Calculated properties

CdHfO3 (Pnma)
functional: AM05
calculated smallest direct gap: 2.488 eV

Bi2O2Se (bismuth oxyselenide) (No. 166)
functional: PBE+D3(BJ)
calculated smallest direct gap: 1.565 eV